First-principles data

With PET-MAD-S 1.6 (machine-learned potential), we obtain for Ag2ZnAl2S5 (space group Cm) a G_VRH of 22.40 GPa, a Young's modulus E in the Hill approximation of 60.35 GPa, a ν_VRH of 0.347, a polycrystalline P-wave velocity of 4.931 km/s, a vt (polycrystal) of 2.385 km/s and a θD from elastic constants of 289.8 K. Calculations on CaCdO2 (space group P4/mmm) with PBEsol yield a G_VRH of 66.39 GPa, a Young's modulus E in the Hill approximation of 169.8 GPa, a C11 of 214.6 GPa, a C12 of 90.17 GPa and a C13 of 78.66 GPa. With SevenNet-l3i5 (machine-learned potential), we obtain for VNi2Ge (space group P21/m) a G_VRH of 24.33 GPa, a Young's modulus E in the Hill approximation of 69.48 GPa, a ν_VRH of 0.428, a polycrystalline P-wave velocity of 4.872 km/s, a vt (polycrystal) of 1.729 km/s and a θD from elastic constants of 253.4 K. With MACE-MPA-0 (machine-learned potential), we obtain for Ge9Si2C (space group P3m1) a G_VRH of 39.48 GPa, a Young's modulus E in the Hill approximation of 99.87 GPa, a C11 of 125.0 GPa, a C12 of 47.92 GPa, a C13 of 35.44 GPa and a C33 of 149.8 GPa. Calculations on GeTi4C4Sn (space group I-4) with MACE-MPA-0 (machine-learned potential) yield a G_VRH of 11.20 GPa, a Young's modulus E in the Hill approximation of 32.48 GPa, a C11 of 130.7 GPa, a C12 of 90.37 GPa, a C13 of 100.7 GPa and a C33 of 131.2 GPa. With PET-OMat-S (machine-learned potential), we obtain for Sr2NiPt3Si4 (space group P-4m2) a G_VRH of 35.15 GPa, a Young's modulus E in the Hill approximation of 95.35 GPa, a C11 of 163.5 GPa, a C12 of 65.40 GPa, a C13 of 98.07 GPa and a C33 of 148.4 GPa. Calculations on TiPt2Al5 (space group P2/m) with EAM (force field) yield a G_VRH of 42.31 GPa, a Young's modulus E in the Hill approximation of 115.4 GPa, a ν_VRH of 0.364, a polycrystalline P-wave velocity of 5.114 km/s, a vt (polycrystal) of 2.367 km/s and a θD from elastic constants of 316.7 K. Calculations on Ta4P5 (space group I4/m) with SevenNet-l3i5 (machine-learned potential) yield a G_VRH of 36.27 GPa, a Young's modulus E in the Hill approximation of 99.17 GPa, a C11 of 198.6 GPa, a C12 of 150.8 GPa, a C13 of 45.56 GPa and a C33 of 244.9 GPa. Calculations on Sc2Rh4ZnGe (space group R-3m) with PET-OMat-S (machine-learned potential) yield a G_VRH of 69.58 GPa, a Young's modulus E in the Hill approximation of 182.2 GPa, a C11 of 255.2 GPa, a C12 of 113.3 GPa, a C13 of 106.9 GPa and a C33 of 266.5 GPa. With PBEsol, we obtain for Cu2CdSiSe2Te2 (space group Fmm2) a G_VRH of 23.43 GPa, a Young's modulus E in the Hill approximation of 62.35 GPa, a ν_VRH of 0.331, a polycrystalline P-wave velocity of 4.017 km/s and a vt (polycrystal) of 2.021 km/s. Calculations on HgGe2SnS4 (space group Cmmm) with PET-MAD-S 1.6 (machine-learned potential) yield a G_VRH of 24.70 GPa, a Young's modulus E in the Hill approximation of 65.40 GPa, a ν_VRH of 0.324, a polycrystalline P-wave velocity of 4.056 km/s, a vt (polycrystal) of 2.071 km/s and a θD from elastic constants of 248.9 K. Calculations on ZnHg3STe3 (space group Pmm2) with PBEsol yield a G_VRH of 16.31 GPa, a Young's modulus E in the Hill approximation of 43.82 GPa, a ν_VRH of 0.343, a polycrystalline P-wave velocity of 3.031 km/s, a vt (polycrystal) of 1.481 km/s and a θD from elastic constants of 159.1 K.